Computed values

## hydroxylated anatase TiO2(001), with 4.7 terminal OH per nm², surface Ti atom (bonded to 4 O, and to 2 F of the adsorbate; 1.7 Å below the adsorbate-free surface's top heavy atom) beside reacted NF3 (split into NO (with O from the slab, with no bond to the surface) and 3 × F (on Ti)), coverage 0.78 per nm²
HSE06 ΔSCF on r2SCAN+rVV10 geometries results
remark: its lab check passed, but had no case like this; the real surface's full reconstruction is left out; its calibration, in a metal, may not carry over; other products may be lower; less sure, as electrons probably drifted into a level that the hole pulls down; less sure for a transition metal in a compound
core-level Ti 2p3/2 binding energy (from the vacuum level of the adsorbate-free surface, calibrated to one measured line): 464.37 eV